Simulation summary

Al(CH3CH(CH2)CH3)3 adsorbed on Al-terminated RuAl(100) precovered with 1.2 dmbd per nm², 1.61 nm² cell, dmbd: 2,3-dimethylbutadiene / rev-vdW-DF2 / longest aluminum-carbon bond length in the adsorbate 2.00 Å / longest C–C bond in the adsorbed species 1.54 Å